C16H17NSi (P2_1/m, No. 11) by r2SCAN+rVV10 -> per-atom electron population of the occupied N(2p) states 3.5, occupied N 2p band center relative to the valence band maximum -3.57 eV, per-atom electron population of the occupied H(1s) states 0.7, occupied H 1s band center relative to the valence band maximum -5.53 eV, per-atom electron population of the occupied Si(3p) states 1.8, occupied Si 3p band center relative to the valence band maximum -3.54 eV
cesium actinium plutonium sulfide Cs3AcPu2S6 (C2/m, No. 12) by r2SCAN+rVV10 -> average Bader volume of Cs 37.3 Å^3, average Bader volume of Ac 25.0 Å^3, average Bader volume of Pu 21.2 Å^3, average Bader volume of S 33.4 Å^3
Ba2Sr3CaMg2Si4O16 (P3m1, No. 156) by r2SCAN -> ΔE_hull 7 meV atom⁻¹, E_coh 6.09 eV atom⁻¹, crystallographic density D_x 4.56 g/cm^3
calcium cobalt nickel arsenide CaCoNiAs2 (I-4m2, No. 119) by r2SCAN -> minimum Co–As interatomic distance 2.35 Å, minimum Ni–As interatomic distance 2.35 Å, minimum Ca–As interatomic distance 3.12 Å
Y-Sc-Ag compound YSc2Ag2 (Cmcm, No. 63) by r2SCAN -> absorption cross section per unit volume of a small sphere in water from 400 to 700 nm 27 μm²/μm³, absorption cross section per unit volume of a small sphere in water from 700 to 1350 nm 8.2 μm²/μm³
Ba3As2 (P-3m1) by r2SCAN+rVV10 shifted to the HSE06 gap -> computed onset–gap separation (E_onset − E_gap) 0.34 eV, absorption threshold for vertical transitions at α = 10 μm⁻¹ 1.78 eV, direct-transition absorption coefficient α(589 nm) 14 per μm, ideal solar cell efficiency η (thickness L = 0.5 μm, direct absorption) 18.5 %
Fe-Zn compound Fe2Zn (Cmcm, No. 63) by r2SCAN -> per-atom electron population of the occupied Fe(3d) states 6.9, occupied Fe 3d band centre relative to E_F -2.26 eV, per-atom electron population of the occupied Zn(3d) states 9.9, occupied Zn 3d band centre relative to E_F -7.43 eV
Cs-Ba-Zn-Bi compound Cs2BaZnBi2 (Pmc2_1, No. 26) by r2SCAN+rVV10 -> bare plasma frequency ω_pl 0.42 eV, root-mean-square Fermi velocity 3.33 ×10⁵ m/s, plasma frequency along the direction where it is lowest 0.27 eV, max. plasma freq. 0.61 eV, product of resistivity and electron mean free path along the most favourable axis 527 ×10⁻¹⁶ Ω m²
copper silicide Cu5Si (Cm, No. 8) by r2SCAN -> absorption cross section per unit volume of a small sphere in water from 400 to 700 nm 18 μm²/μm³, absorption cross section per unit volume of a small sphere in water from 700 to 1350 nm 3.4 μm²/μm³
thallium mercury gold sulfide TlHgAuS2 (P2/c, No. 13) by r2SCAN with spin–orbit coupling -> spin splitting ΔE_VB 0.00 meV, k-linear spin-splitting coefficient of the valence band 0.00 eV Å, CB spin splitting 0.00 meV, k-linear conduction-band spin-splitting coefficient 0.00 eV Å
Ca-Pd compound Ca3Pd (Cmcm, No. 63) by r2SCAN -> reflectance (λ = 450 nm) 51 %, reflectance (λ = 550 nm) 67 %, reflectance (λ = 633 nm) 71 %, reflectance (λ = 650 nm) 72 %
RbPbGaSe3 (Cmcm) by r2SCAN+rVV10 -> mean net atomic charge of Rb from Bader analysis 0.82 e, mean net atomic charge of Pb from Bader analysis 0.97 e, mean net atomic charge of Ga from Bader analysis 1.00 e, mean net atomic charge of Se from Bader analysis -0.93 e